First-principles data

Within RPBE//r²SCAN+rVV10, the reaction OH(surface) + HF(g) → F(surface) + H2O(g) on low (α) cristobalite SiO2(101) with 4.9 nm⁻² single silanols, after F substitution of 0.6 nm⁻² OH (cell area 1.63 nm²) (remark: not checked against measurements) is found to have a mean reaction energy (from zero up to this coverage) of -0.45 eV.

Within RPBE//r²SCAN+rVV10, the reaction OH(surface) + 1/2 Cl2(g) → Cl(surface) + 1/2 O2(g) + 1/2 H2(g) on OH-covered m-HfO2(-111) with 2.3 nm⁻² on-top and 2.3 nm⁻² bridge-bonded OH, after one-for-one Cl-for-OH exchange of 4.6 OH nm⁻² (cell area 1.31 nm²) (remark: not checked against measurements) is found to have a mean reaction energy (from zero up to this coverage) of 1.30 eV.

The reaction O(surface) + Cl2(g) → 2 Cl(surface) + 1/2 O2(g) on initially bare bixbyite Y2O3(111), after replacing 4.6 O per nm² by 2 Cl each (1.94 nm² cell) was studied in r²SCAN+rVV10 (remark: not checked against measurements; a rebuilt layer, which a real surface needn't reach), where its mean reaction energy (from zero up to this coverage) equals -2.20 eV.

Within r²SCAN+rVV10, the reaction H(g) → H(surface) on H-adsorbed Al(111) (θ = 3.6 H/nm², initially adsorbate-free surface) (cell area 0.83 nm²) (remark: this method missed its lab check) is found to have a mean reaction energy (from zero up to this coverage) of -2.11 eV.

Within r²SCAN+rVV10, the reaction N(surface) + 3/2 F2(g) → 3 F(surface) + 1/2 N2(g) on initially bare β-Si3N4(10-10), after replacing 3.0 N per nm² by 3 F each (1.32 nm² cell) (remark: not checked against measurements; a rebuilt layer, which a real surface needn't reach) is found to have a mean reaction energy (from zero up to this coverage) of -14.04 eV.

Within RPBE//r²SCAN+rVV10, the reaction F(g) → F(surface) on F/AlN(10-10) with 4.3 F atoms nm⁻² adsorbed on the originally clean surface (cell area 0.93 nm²) (remark: not checked against measurements; a rebuilt layer, which a real surface needn't reach) is found to have a mean reaction energy (from zero up to this coverage) of -4.86 eV.

Within rev-vdW-DF2//r²SCAN+rVV10, the reaction H(g) → H(surface) on initially bare TiN(100), after adsorbing 22.4 H per nm² (0.71 nm² cell) (remark: not checked against measurements; a rebuilt layer, which a real surface needn't reach) is found to have a mean reaction energy (from zero up to this coverage) of -2.37 eV.

The reaction F(g) → F(surface) on initially bare Ru(0001), after adsorbing 1.3 F per nm² (0.76 nm² cell) was studied in rev-vdW-DF2//r²SCAN+rVV10 (remark: r2SCAN+rVV10 missed its lab check), where its mean reaction energy (from zero up to this coverage) equals -4.28 eV.